First-principles data

PBEsol run on SrMgCoGa2 in P4/mmm, No. 123, AFM stacking of FM (110) layers finished: maximum site-projected spin moment = 0.000 μ_B, energy difference ΔE relative to the calculation started from ferromagnetic (FM) order = 4.01 meV per Co atom
HSE06 run on VSn2PtS8 in P2/m, No. 10, uniaxial strain ε = -2.4% along [100] (remark: doubtful: the cells may be in different spin or electronic states, so their differences needn't come from the stated change) finished: maximum site-projected spin moment = 1.113 μ_B
r2SCAN run on BaSrLaFeO6 in F-43m, No. 216 (remark: not the ground state) finished: maximum site-projected spin moment = 2.658 μ_B
WC run on RuGaF6 in R-3, No. 148 finished: maximum site-projected spin moment = 0.806 μ_B
rev-vdW-DF2 run on VOF2 in Imm2, No. 44, uudd state finished: maximum site-projected spin moment = 1.026 μ_B, total energy difference ΔE relative to the FM-initialised state = -0.264 meV per V atom
ωB97X run on GdTlS2 in R-3m finished: maximum site-projected spin moment = 6.846 μ_B
PBEsol run on CdLa2MnO6 in R-3 finished: maximum site-projected spin moment = 2.508 μ_B
CAM-B3LYP run on Rb2KHoF6 in I4/m, No. 87 finished: maximum site-projected spin moment = 3.927 μ_B